Q: What does PBE+D3(BJ) give for NaInBr4 (sodium indium bromide) (P3m1, No. 156) (-1.5% uniaxial strain along [11-20])?
A: The strain-induced change in total energy is 0.400 meV atom⁻¹ and the σ_uniaxial (tensile > 0) is -0.317 GPa.

Task: estimate the GGA-PBE result for CaCdF4 (calcium cadmium fluoride) (P4/mmm, No. 123) (-1.6% biaxial strain in the (100) plane).
Answer: lattice parameter c 5.406 Å, mass density 4.645 g/cc, avg. NN distance rNN 2.347 Å, distance from fluorine to the closest atom in its first coordination shell 2.347 Å, first-shell F bond distance (max.) 2.388 Å and out-of-plane strain normal to (100) 1.681 %